First-principles data

ordered Ta0.5Nb1.5C (100) [Pmn21, orthorhombic], 9.2-Å-thick slab; PBEsol; workfunction: 3.52 eV
ordered Ba0.5Sr0.5Au2 (100) [Immm, orthorhombic], 4.7-Å-thick slab; r2SCAN (remark: doubtful); electronic density of states near the Fermi level (within about 0.2 eV): 0.296 states/eV per atom
TlNa2PS4 (100) [I-42m, tetragonal], 10.6-Å-thick slab; r2SCAN; conduction band minimum below the vacuum level: 2.96 eV
Be4SO3 [Imma, orthorhombic]; HSE06; cell volume per atom: 8.9 A^3/atom
CoAgRb2Cl6 [Fm-3m, cubic], substitutional S on the Cl site, 1-in-24 replacement; r2SCAN; avg. dopant–NN distance: 2.035 Å
LaSc2In3 [P4/mmm]; r2SCAN; electronic density of states near the Fermi level (within about 0.2 eV): 0.591 states/eV per atom
AgNa4I5 (11-20) [R-3m, rhombohedral], 8.9-Å-thick slab; HSE12 (remark: doubtful: it includes the strain energy of another functional's geometry); surface energy per unit area: 0.17 J/m²
Ga6Cu6Y [C2/m, monoclinic], substitutional Si on the Ga site (site 3 of 3), 1-in-12 replacement; HSE06; substitutional energy: 0.42 eV
PdSrTe (11-20) [P-6m2, hexagonal], 9.2-Å-thick slab; HSE06 (remark: doubtful: it includes the strain energy of another functional's geometry); surface energy per unit area: 0.65 J/m²
Al4CuCo2Ru (100) [I4/mmm, tetragonal], 5.9-Å-thick slab; r2SCAN; calculated E_g: 0.00 eV
ordered Cd0.125Zn0.875S0.75Te0.25 [Cm, monoclinic], substitutional Se on the Te site (next to 1 Cd and 3 Zn), 1-in-4 replacement; r2SCAN+D4; calculated max. energy gap near E_F: 1.438 eV; calculated energy separation between the highest filled and lowest empty states: 1.438 eV
Sn3HfS4Se4 [P3m1, trigonal], neutral S monovacancy (site 1 of 4), supercell of 36 atoms; rev-vdW-DF2 (remark: doubtful); calculated max. energy gap near E_F: 0.247 eV
ordered In0.8Al0.1Ga0.1P0.4Sb0.6 [C2, monoclinic]; r2SCAN; cell volume per atom: 29.9 A^3/atom
MgHf2C [R-3m], (11-20) surface, 8.1 Å film; r2SCAN+SOC; workfunction: 3.41 eV
Pt3CaB [P-31m, trigonal], neutral interstitial Ar atom, supercell of 30 atoms; rMS-RPBEl; electronic density of states near the Fermi level (within about 0.4 eV): 0.293 states/eV per atom
SnPt3La [P4mm, tetragonal], neutral La monovacancy, supercell of 30 atoms; HSE12s; electronic density of states near the Fermi level (within about 0.4 eV): 0.340 states/eV per atom